Gd₂Zr₂O₇ (gadolinium zirconate) in P2₁/c
functional: r2SCAN shifted to the HSE06 gap
refractive index at long wavelengths: 2.03
electronic permittivity: 4.12
refractive index at 589 nm: 2.07
birefringence at long wavelengths: 0.032
birefringence at 589 nm: 0.034
Abbe number: 40

La₃IrIn₅ in P6̄2m
functional: r2SCAN
permittivity at 633 nm (ε1): 7.0
permittivity at 633 nm (ε2): 23

SrLa2ZrO6 in R3
functional: r2SCAN
mean Bader charge (Sr): 1.58 e
mean Bader charge (La): 2.12 e
mean Bader charge (Zr): 2.62 e
mean Bader charge (O): -1.41 e

NaBaFeAmO₆ in F4̄3m
functional: r2SCAN+U
electrons per atom (filled shells, Ba 5p): 5.9
band centre from the valence band top (filled shells, Ba 5p): -10.73 eV
electrons per atom (filled shells, Fe 3d): 5.6
band centre from the valence band top (filled shells, Fe 3d): -5.87 eV
electrons per atom (filled shells, Am 6d): 1.7
band centre from the valence band top (filled shells, Am 6d): -3.39 eV

WFeNi2 in I4/mmm
functional: r2SCAN
interband ε2 (0.5 eV): 56
interband ε2 (0.75 eV): 44
interband ε2 (1 eV): 35
interband ε2 (1.25 eV): 29
interband ε2 (1.5 eV): 28
interband ε2 (2 eV): 30

Mg₃NiAl₃Ge₂ in P6̄2m
functional: r2SCAN
states at the Fermi level: 0.17 per eV per atom

La4SbAs2Se in P2/m
functional: r2SCAN+rVV10
reflectance (450 nm): 32 %
reflectance (550 nm): 31 %
reflectance (633 nm): 32 %
reflectance (650 nm): 32 %

Li2CoP4O12 in C2/c
functional: r2SCAN+U
magnetisation: 0.15 T

Rb₂YBiS₄ in P2/m
functional: r2SCAN+rVV10
mean Bader basin volume (Rb): 27.3 Å³
mean Bader basin volume (Y): 14.8 Å³
mean Bader basin volume (Bi): 22.1 Å³
mean Bader basin volume (S): 32.5 Å³

V₃Mn₂ in P4/mmm
functional: r2SCAN
states at the Fermi level: 0.56 per eV per atom

BaSrMgSbAs in Cmc2₁
functional: HSE06
calculated least direct gap: 1.25 eV
calculated band gap with spin-orbit coupling: 1.17 eV
calculated least direct gap with spin-orbit coupling: 1.17 eV

Nb₂W₆Mo₃ in C2/m
functional: r2SCAN
electrons per atom (filled shells, Nb 4d): 4.3
band centre from the Fermi level (filled shells, Nb 4d): -2.31 eV
electrons per atom (filled shells, W 5d): 4.9
band centre from the Fermi level (filled shells, W 5d): -2.92 eV
electrons per atom (filled shells, Mo 4d): 5.2
band centre from the Fermi level (filled shells, Mo 4d): -2.80 eV

CsEuMgTe₃ in Cmcm
functional: r2SCAN+rVV10
states at Fermi level with spin-orbit coupling: 0.55 per eV per atom

C₂₈H₂₂Cl₄N₂Pt in P1̄
functional: r2SCAN+rVV10
mean Bader charge (N): -1.33 e
mean Bader charge (H): 0.07 e
mean Bader charge (Pt): 1.32 e
mean Bader charge (C): 0.06 e
mean Bader charge (Cl): -0.42 e

C₁₉H₂₁NO₃ in P1
functional: r2SCAN with spin–orbit coupling
valence spin splitting: 0.00 meV
conduction spin splitting: 0.00 meV

YMgFe₄ in F4̄3m
functional: r2SCAN
mean Bader basin volume (Y): 15.1 Å³
mean Bader basin volume (Mg): 6.3 Å³
mean Bader basin volume (Fe): 18.1 Å³